DFT results

According to r²SCAN with spin–orbit coupling, holes in TmMoO4Cl in C2/m has a S (600 K, doping 1e+18 cm⁻³) of 750 uV/K, a S (600 K, doping 1e+19 cm⁻³) of 551 uV/K, a S (600 K, doping 1e+20 cm⁻³) of 352 uV/K and a S (600 K, doping 1e+21 cm⁻³) of 144 uV/K. At the HSE06 with spin–orbit coupling level, electrons in Ga2S3 in I41md shows a S (600 K, doping 1e+18 cm⁻³) of -589 uV/K, a S (600 K, doping 1e+19 cm⁻³) of -396 uV/K, a S (600 K, doping 1e+20 cm⁻³) of -223 uV/K and a S (600 K, doping 1e+21 cm⁻³) of -85 uV/K. At the r²SCAN with spin–orbit coupling level, electron carriers in orthorhombic calcium cadmium arsenide (Ca2CdAs2) in Cmc2_1, orthorhombic shows a S (600 K, doping 1e+18 cm⁻³) of -507 uV/K, a S (600 K, doping 1e+19 cm⁻³) of -321 uV/K, a S (600 K, doping 1e+20 cm⁻³) of -176 uV/K and a S (600 K, doping 1e+21 cm⁻³) of -73 uV/K. At the r²SCAN with spin–orbit coupling level, p-type carriers in orthorhombic lanthanum zirconium fluoride (LaZr2F11) in Ibam, orthorhombic (remark: The holes are so heavy that they may hop rather than move in bands, which the calculation assumes) shows a S (600 K, doping 1e+18 cm⁻³) of 815 uV/K, a S (600 K, doping 1e+19 cm⁻³) of 617 uV/K, a S (600 K, doping 1e+20 cm⁻³) of 419 uV/K and a S (600 K, doping 1e+21 cm⁻³) of 224 uV/K. At the r²SCAN with spin–orbit coupling level, electron carriers in tetragonal KAg2PS4 in I-42m, tetragonal shows a S (600 K, doping 1e+18 cm⁻³) of -414 uV/K, a S (600 K, doping 1e+19 cm⁻³) of -223 uV/K and a S (600 K, doping 1e+20 cm⁻³) of -80 uV/K. At the r²SCAN with spin–orbit coupling level, p-type carriers in triclinic Ge8Se7S in P-1, triclinic (remark: The undoped crystal's own electrons and holes change the coefficient by 10 μV/K or more up to 10¹⁸ per cm³ at 900 K, and the second set's often at heavier doping and lower temperature too. Those values hang on the gap, and on giving electrons and holes the same relaxation time. r2SCAN usually makes a gap too narrow. HSE06 gives these bands a gap of 1.39 eV) shows a S (600 K, doping 1e+18 cm⁻³) of 636 uV/K, a S (600 K, doping 1e+19 cm⁻³) of 438 uV/K, a S (600 K, doping 1e+20 cm⁻³) of 247 uV/K and a S (600 K, doping 1e+21 cm⁻³) of 86 uV/K. According to HSE06 with spin–orbit coupling, electron carriers in orthorhombic ZnAlON in Pca2_1, orthorhombic has a S (600 K, doping 1e+18 cm⁻³) of -435 uV/K, a S (600 K, doping 1e+19 cm⁻³) of -242 uV/K and a S (600 K, doping 1e+20 cm⁻³) of -87 uV/K. According to r²SCAN with spin–orbit coupling, electron carriers in rhombohedral LiAsF6 in R-3, rhombohedral has a S (600 K, doping 1e+18 cm⁻³) of -607 uV/K, a S (600 K, doping 1e+19 cm⁻³) of -409 uV/K, a S (600 K, doping 1e+20 cm⁻³) of -219 uV/K and a S (600 K, doping 1e+21 cm⁻³) of -74 uV/K.